Computed values

r2SCAN+rVV10 gives La₂CaSe₄ (space group Fd-3m) an asymmetry parameter η of the Se EFG tensor of 0.00.

r2SCAN predicts that Al₄Ga₂Ag₅ (space group C2/m) has an average Bader charge of Ag of -0.47 e, an average Bader charge of Ga of -0.35 e and an average Bader charge of Al of 0.77 e.

r2SCAN predicts that ScSrCsF₆ (space group Imma) has an energy spacing of the two uppermost valence bands of 0.01 eV.

r2SCAN+rVV10 predicts that C₁₀H₁₂N₄O (space group P2/c) has a distance between the nearest hydrogen and oxygen atoms of 0.99 Å, a distance between the nearest hydrogen and nitrogen atoms of 1.03 Å, a distance between the nearest carbon and hydrogen atoms of 1.08 Å and a distance between the nearest carbon and nitrogen atoms of 1.30 Å.

r2SCAN gives Sc2Zr4Sn3N3 (space group C2/c) a volume per atom of 17 Å^3/atom.

r2SCAN+U predicts that Cu2Co(AsO4)2 (space group P-1) has a maximum integrated spin magnetization within an atomic sphere of 2.55 μ_B.

r2SCAN+U predicts that U₃NiCs₂O₁₂ (space group R-3m) has a ⟨V_Bader⟩(Cs) of 38.0 Å^3, a ⟨V_Bader⟩(Ni) of 6.6 Å^3, a ⟨V_Bader⟩(U) of 14.2 Å^3 and a ⟨V_Bader⟩(O) of 15.2 Å^3.

r2SCAN+rVV10 gives CdHgMg₂Se₄ (space group I-42m) an occupation n_5d per Hg atom of 10, a DOS-weighted average of E − E_VBM over occupied Hg 5d states of -6.01 eV, an occupation n_4d per Cd atom of 10, a DOS-weighted average of E − E_VBM over occupied Cd 4d states of -7.66 eV, an occupation n_4p per Se atom of 5.3 and a DOS-weighted average of E − E_VBM over occupied Se 4p states of -1.81 eV.

r2SCAN+rVV10 gives C₁₀H₂₆IKN₂O₆ (space group P-1) a rigidity modulus of 6.8 GPa, a tensile modulus of 17.8 GPa, a Poisson's ratio (μ) of 0.31, a mass density of 1.75 g/cm3, a bulk modulus of 14.1 GPa and an A^U of 1.2.

r2SCAN predicts that GaZnCr₄C₂ (space group P-6m2) has a ΔEf of 0.0 eV atom⁻¹.

r2SCAN gives Pt₃MnSc₂Si₄ (space group P-4m2) a N(EF) including spin-orbit coupling of 0.34 per eV per atom and a cohesive energy per atom with spin-orbit coupling (SOC) of 5.48 eV atom⁻¹.

r2SCAN+rVV10 gives Bi₂NdTl₃S₆ (space group C2/m) an energy spacing of the two uppermost valence bands of 0.61 eV.

r2SCAN predicts that Ta4Cr3Fe (space group Pmmm) has a PDOS(EF) of tantalum 5d orbitals per eV per atom of Ta of 0.33, a PDOS(EF) of chromium 3d orbitals per eV per atom of Cr of 0.80 and a PDOS(EF) of iron 3d orbitals per eV per atom of Fe of 0.39.

r2SCAN+U gives GaCoNiO₄ (space group P4₁22) a total magnetic moment per atom of 0.0 μ_B/atom.

r2SCAN+rVV10 gives BaP₂ (space group C2/m) an average Bader charge of Ba of 1.39 e and an average Bader charge of P of -0.70 e.

r2SCAN gives Sn₂IrRhTa₂ (space group Pm) a conduction-band effective mass at 3° from [10−1] of 0.32 m₀ and a me* perpendicular to that axis of 0.31 m₀.